amorphous InGaZnO4, O atom (bonded to 2 In and 2 Ga; 2.56 Å from the defect) at an O vacancy (charge +2; the missing O was bonded to 1 In, 2 Ga and 1 Zn; nearest metals Ga at 2.2 Å, Ga at 2.2 Å, In at 2.3 Å, Zn at 2.7 Å and In at 3.3 Å) by r²SCAN (remark: such values missed their lab check; a learned potential made the glass; the sign means little, as η is near 1) => ¹⁷O quadrupolar coupling constant C_Q 1.43 MHz, asymmetry η_Q of the quadrupole coupling tensor 0.92